Simulation summary

Task: estimate the rev-vdW-DF2 result for SnZnO2 (space group P4/nmm).
Answer: formation energy -1.30 eV per atom

Task: estimate the PET-MAD-S 1.6 (machine-learned potential) result for ordered Ta0.8Nb0.2C (space group R-3m) (remark: without LO-TO splitting).
Answer: highest zone-center phonon frequency 610 cm⁻¹

Q: What does DFT (PBE) give for W6Ag (space group Fmmm) (-1.6% (100) biaxial strain)?
A: The density of states within about 0.2 eV of the Fermi level is 0.513 states/eV per atom and the mean in-plane stress, positive in tension is -6.242 GPa.

Task: estimate the vdW-DF-C09 result for CrPC (space group R-3m) (at 3 gigapascals).
Answer: volume 10.4 Å³ per atom

Task: estimate the PBE+U result for Zn2FeO3F (space group R-3c).
Answer: theoretical gap between filled and empty bands at the mesh's k-points, which can be wider than the band gap (0 if under 0.1 eV) 1.89 eV

Task: estimate the SCAN result for CrAlHfN3 (space group I4mm) (remark: doubtful: the cell isn't fully relaxed).
Answer: formation energy -1.26 eV per atom

Task: estimate the MACE-MPA-0 (machine-learned potential) result for Li2Ta2P3Cl3 (space group Amm2) (remark: doubtful: it relaxed to a cell whose proportions differ from the given one's by over 8%).
Answer: bulk modulus 51 GPa

Q: What does vdW-DF give for PdCuIr4 (space group P4/mmm)?
A: The density of states within about 0.2 eV of the Fermi level is 1.440 states/eV per atom.

Task: estimate the HSE06@PBE result for Ga8Te3Se3S2 (space group Pm) (shear strain of +6.75% between the [100] and [010] directions).
Answer: theoretical smallest direct gap 1.109 eV

Q: What does DFT (r2SCAN) give for SnZrO3 (space group R3m) (+1% (0001) biaxial strain)?
A: The theoretical smallest direct gap is 3.171 eV.

Task: estimate the SCC-DFTB (tight binding) result for 2H-silver (remark: without LO-TO splitting).
Answer: highest zone-center phonon frequency 106 cm⁻¹

Q: What does PBE+D3(BJ) give for W2MoReSe8 (space group Pm) (uniaxial strain ε = +1.2% along [100])?
A: The lattice constant a is 5.985 Å, the lattice constant b is 3.241 Å, the lattice constant c is 12.68 Å, the density is 8.707 g/cm³, the mean distance to the nearest neighbour is 2.533 Å and the shortest distance from Mo to its first shell of neighbours is 2.490 Å.

Q: What does DFT (PBEsol) give for ScPb2NbO6 (space group Amm2)?
A: The volume is 13.7 Å³ per atom.

Q: What does optB86b-vdW give for GeSi2 (space group C2/m) (+3.6% uniaxial strain along [100], other dimensions held)?
A: The theoretical smallest direct gap is 0.907 eV.

Q: What does DFT (PBEsol) give for ZrTaCN (space group P4/mmm)?
A: The density of states within about 0.2 eV of the Fermi level is 0.321 states/eV per atom, the mean Fermi velocity is 8.881 10⁵ m/s, the shear modulus (Hill average) is 193.8 GPa, the Young's modulus (Hill average) is 479.0 GPa, the elastic constant C11 is 565.1 GPa and the elastic constant C12 is 259.9 GPa.

Q: What does DFT-LDA give for ZnAuCu (space group Imma)?
A: The formation energy is 0.09 eV per atom.